When Cd₃Zn₅S₈ [Pm, monoclinic] is calculated with Stillinger-Weber (force field), the elastic-constant Debye temperature TD is 340.3 K.

We ran MACE-MPA-0 (machine-learned potential) on K₄Zn₃CdO₆ [P1, triclinic] and found that its Hill shear modulus is 24.27 GPa, its Hill-averaged Young's modulus is 63.92 GPa, its Γ-point frequency of the computational cell's topmost phonon branch is 541.7 1/cm, its energy of mixing ΔE_mix (reference states: K₂Cd₂O₃ and K₂Zn₂O₃, both in space group P21/c) is 2.579 meV/atom, its isotropic Poisson ratio (VRH) is 0.317 and its polycrystalline longitudinal sound velocity is 4.752 km/s.

When a neutral tellurium monovacancy (next to 1 Nb and 2 W) in a sheet of WNbTe₄ (36-atom supercell) is calculated with GGA-PBEsol, the work function is 4.99 eV.

We ran GGA-PBEsol on the (101̄0) surface plane of Zr₃C₂N [P3̄1m, trigonal] (thickness t = 14.6 Å) and found that its surface energy per unit area is 2.93 J/m^2.

We ran GGA-PBEsol on the (100) surface plane of PtNi₆ [C2/m, monoclinic] (thickness t = 15.0 Å) and found that its mean distance to the closest neighbouring atom is 2.434 Å, its slab thickness between the outermost nuclei is 14.24 Å and its minimum distance between any two atoms is 2.397 Å.

We ran GGA-PBEsol on a (001) surface slab of Al₂Cu (film thickness ~13 Å, {111}-oriented with respect to the parent cubic axes) and found that its near-Fermi-level density of states (DOS, window half-width ≈ 0.2 eV) is 0.364 states/eV per atom.

When the (100) surface of Li2Mg [Cmcm] (4.9 Å film) is calculated with r²SCAN+D3(BJ), the work function is 2.70 eV.

We ran HSEsol on the (112̄0) surface plane of PbSnSe₂ [R3̄m, rhombohedral] (thickness t = 6.4 Å) and found that its work function is 4.43 eV.

When CuAu-ordered AlGaN₂ is calculated with SevenNet-l3i5 (machine-learned potential), the energy of mixing ΔE_mix (reference states: AlN and GaN, both in space group F4̄3m) is -4.117 meV/atom.

When the (101̄0) surface plane of Al₂InGa₃Sb₆ [P31m, trigonal] (thickness t = 13.1 Å) is calculated with r²SCAN, the electron affinity (EA) is 3.94 eV.

We ran PBE0@PBE on the (110) surface plane of SiSe₂ [I4̄2d, tetragonal] (thickness t = 6.0 Å) and found that its calculated direct band gap is 3.521 eV.

We ran LDA (VWN) on oxygen incorporated on the fluorine sublattice in RhF₃ [R3̄c, rhombohedral] (O doping level: 16.7%) and found that its net spin magnetization integrated over the cell is 0.999 μB and its largest on-site spin moment is 0.326 μB.

As measured, TeO2 (P41212) has a formation enthalpy of -77.69 kcal/mol (298 K). We ran WC on gamma-TeO₂ (remark: doubtful: it includes the strain energy of another functional's geometry) and found that its formation energy is -1.07 eV atom⁻¹.

We ran r²SCAN on a neutral oxygen monovacancy (next to 1 Ta and 2 Y) in YTaO₄ [I4̄m2, tetragonal] (30-atom supercell) and found that its avg. 1NN radial relaxation around the defect (+ outward, − inward) is -0.036 Å and its maximum host-atom displacement is 0.096 Å.

We ran r²SCAN on a neutral carbon monovacancy in La₂C₃ [I4̄3d, cubic] (40-atom supercell) and found that its near-Fermi-level density of states (DOS, window half-width ≈ 0.4 eV) is 0.514 states/eV per atom.

We ran LDA on CuAgBr₂ [P4̄m2, tetragonal] and found that its bulk modulus B0 is 52 GPa.